Computed values

| Compound | System | Method | Remark | Result |
|---|---|---|---|---|
| reaction Rh(C2H4)2(acac)* → Rh(C2H4)(acac)* + C2H4* on Rh(111) precovered with 10.2 O per nm² | 1.57 nm² cell, acac: acetylacetonate | harmonic transition-state theory on RPBE//rev-vdW-DF2 | any barrier to entering the layer is left out; may be too fast, as any rise to the separated fragments isn't counted | log10 γ (reaction probability per gas-phase collision with the surface, no blocking by the layer, 300 °C) -13.0 |
| baddeleyite-type hafnium dioxide | complex of Al replacing Hf and an interstitial Cu atom, charge -1, spin 1/2, about C1 symmetry, nucleus: Hf with 7 O at 2.08 to 2.28 Å and 1 Cu at 2.60 Å, 2.6 Å from the atom with the most spin | DD-PBE0 on HSE06 geometries | this charge is never the stable one | local spin population from Voronoi analysis 0.155 electrons |
| Si-N bond breaking by H2O, with assistance from H3PO4, in the water-solvated Si(OH)3-N(CH3)2 cluster model of SiCN | extra explicit waters: 3, etchant: 1 M, mechanism: associative | r2SCAN-D4/SMD//B3LYP-D4 | this method missed its lab check; ωB97M-V's Si-N barriers are far below those from measured etch rates | ΔG‡ at 25 °C (maximum rise in G from the reactants or any prior minimum) 21.6 kJ mol⁻¹; log10 of the pseudo-first-order Eyring rate constant per bond in s⁻¹ at 25 °C and 1 mol/L etchant 9.0 |
| gas-phase dissociative ionization e⁻ + Si(NMe2)3(OMe) → Si(NMe2)2(OMe) + NMe2⁺ (rearranged) + 2 e⁻ | - | B2GP-PLYP-D3(BJ)//ωB97X-D3(BJ) | not checked against measurements | thermochemical reaction threshold ΔE(0 K) 10.00 eV |
| GaN(10-10) with all Ga on-top sites singly occupied by NH2 and all N on-top sites by H | band of the Ga-N stretch of NH2 bonded to Ga and Hf (mixed with the Ga-N stretch of NH bonded to Ga and Hf; Hf-N stretch of NH bonded to Ga and Hf; one mode per cell) at the reacting site after the step N-H* + HfCl4 → N-HfCl3* + HCl, computational cell 1.0 nm² in area | PBEsol | not checked against measurements; the product may have lower forms | IR intensity per cell from the dynamic dipole normal to the surface 14 km/mol |
| non-crystalline In–Ga–Zn oxide with [In]:[Ga]:[Zn] = 1:2:1 | O atom (of a hydroxyl; neighbours Ga at 1.87 Å (which has 4 O), Zn at 2.28 Å (3 O), In at 2.41 Å (6 O); H at 0.973 Å; 0.97 Å from the defect) at interstitial H (charge -1; as a hydroxyl; nearest metals Zn at 2.2 Å, Ga at 2.2 Å, In at 2.7 Å, Zn at 2.8 Å and Ga at 3.1 Å) | HSE06 ΔSCF on r2SCAN geometries | a learned potential made the glass; metals trap two of the electrons, and in HSE06 such forms are almost never as stable as charge +1; without the cell's charged background, about 0.2 eV higher per unit of positive charge | O 1s XPS binding energy shift vs. the mean over O atoms in the defect-free film 1.24 eV |
| reaction Ru(acac)2(CO)2* + H* → Ru(acac)(CO)2* + Hacac* on Ru(0001) precovered with 7.5 H per nm² | 1.59 nm² cell, Hacac: acetylacetone (enol), acac: acetylacetonate | r2SCAN+rVV10//rev-vdW-DF2 | the same calculation in rev-vdW-DF2 missed its lab check on clean surfaces' barriers; only an estimate, as no saddle converged; the clean surface's cell may differ in width; the clean surface's value is doubtful | change in transition-state energy from the clean surface, with both energies relative to the gas 0.87 eV |
| gas-phase dissociative ionization e⁻ + MoO2(NMe2) → MoO2 + NMe2⁺ (rearranged) + 2 e⁻ | - | PBE0-D3(BJ)//ωB97X-D3(BJ) | not checked against measurements | thermochemical reaction threshold ΔE(0 K) 9.68 eV |